Computed values

According to transition-state theory on r²SCAN+rVV10, the reaction O-SiMe3* + O3 → O-SiMe2(OOOMe)* (oxidant's insertion; following O-H* + SiMe3(NMe2) → O-SiMe3* + HNMe2; the grafted Si is bonded to one O of the surface) on SiO2(101) surface (α-cristobalite) bearing 4.9 OH/nm² as single silanols (in-plane supercell area 1.63 nm²) (remark: not checked against measurements; one determinant describes ozone poorly) has a log10 of the reaction rate per free site in s⁻¹ from the gas at 1 Torr and 100 °C of -7.9, a log10 of the reaction rate per free site in s⁻¹ from the gas at 1 Torr and 200 °C of -5.9, a log10 of the reaction rate per free site in s⁻¹ from the gas at 1 Torr and 300 °C of -4.6, a log10 of the reaction rate per free site in s⁻¹ from the gas at 1 Torr and 400 °C of -3.7, a log10[k(100 °C)/s⁻¹], starting from the adsorbed state of -2.1 and a log10[k(200 °C)/s⁻¹], starting from the adsorbed state of 0.7.
At the LAK on r²SCAN geometries level, As-doped SnO2 (P42/mnm, 6.25% of Sn sites substituted, 1.7×10²¹ cm⁻³) (neutral dopants on a regular lattice, r2SCAN cell of the dopant-free crystal, SOC off) (remark: not checked against measurements) shows an EF relative to the CB edge (undoped host, equal number of excess electrons, jellium countercharge) of 1.542 eV.